DFT results

According to r²SCAN+U, tetragonal spinel Mn2TiO4 has an ideal shear strength of the (001) planes along a of 15.01 GPa and a shear strain at the peak stress of 25 %.
According to DFT-r2SCAN, Al4 C4 Hf1 [P-3m1] (plane: (0 0 1), along: 1 0 0) has an ideal shear strength of the (001) planes along a of 19.87 GPa and a shear strain at the peak stress of 22 %.
According to DFT-r2SCAN, Mg3 Mn1 Te4 [I-42m] (plane: (0 0 1), along: 1 0 0) has an ideal shear strength of the (001) planes along a of 4.73 GPa and a shear strain at the peak stress of 25 %.